First-principles data

With DFT (r2SCAN), we obtain for Bi1 Ca1 O6 Sb1 (P-31c, #163) (evaluated at temperature T = 300 K) a 3rd-order/2nd-order force ratio in percent for thermal displacements with classical statistics of 14, a four-phonon share of heat-carrying phonon scattering in per cent of 3 and a percentage of κ_lat carried by phonon coherences of 3.
With DFT (r2SCAN), we obtain for Rh3 Ti1 (Pm-3m, #221) (evaluated at temperature T = 300 K) a 3rd-order/2nd-order force ratio in percent for thermal displacements with classical statistics of 15, a four-phonon share of heat-carrying phonon scattering in per cent of 17 and a percentage of κ_lat carried by phonon coherences of 1.
With DFT (r2SCAN), we obtain for Te1 Zr1 (P-6m2, #187) (evaluated at temperature T = 300 K) a 3rd-order/2nd-order force ratio in percent for thermal displacements with classical statistics of 14, a four-phonon share of heat-carrying phonon scattering in per cent of 5 and a percentage of κ_lat carried by phonon coherences of 0.00.
Calculations on As2 B1 Cs3 (C2/c, #15) (evaluated at temperature T = 300 K) with r²SCAN+rVV10 yield a 3rd-order/2nd-order force ratio in percent for thermal displacements with classical statistics of 24, a four-phonon share of heat-carrying phonon scattering in per cent of 16 and a percentage of κ_lat carried by phonon coherences of 25.